First-principles data

Compound & Case & Method & Average anion displacement relative to the cations [Å] & Effective charge of an anion over its travel [e] \\
\hline
Er-doped polar orthorhombic ZrO$_{2}$ (Pca2₁) with Er on 6.25% of cation sites and charge-compensating vacancies on 1.56% of O sites & no applied stress, one quasirandom Zr$_{30}$Er$_{2}$O$_{63}$ supercell, single-domain homogeneous reversal by way of the T phase (P4_2/nmc) & r2SCAN+rVV10 & 0.531 & -1.97 \\
Hf$_{0.5}$Zr$_{0.5}$O$_{2}$:Ge (polar orthorhombic, Pca2_1) with Ge on 3.12% of cation sites and 3.12% of O sites vacant, the vacancies uncompensated & fully relaxed, one Zr$_{16}$Hf$_{15}$GeO$_{62}$ SQS, uniform shift-across (SA) switching path through Pbcm, O passing through the cation planes & r2SCAN+rVV10 & 0.692 & -2.08 \\
polar orthorhombic HfO$_{2}$ (space group 29) with a cation-site Sn fraction of 6.25% & no applied stress, Hf$_{30}$Sn$_{2}$O$_{64}$ quasirandom supercell (one configuration), homogeneous reversal via polar-spacer layer interchange & r2SCAN+rVV10 & 0.562 & -1.94 \\
polar o-phase HfO$_{2}$ with Zr on 75% of cation sites, the dopants occupying neighbouring cation planes one after another, perpendicular to the Pca2_1 c axis & stress-free Zr$_{24}$Hf$_{8}$O$_{64}$ supercell, uniform polarization switching with interchange of the polar and nonpolar layers & r2SCAN+rVV10 & 0.575 & -1.96 \\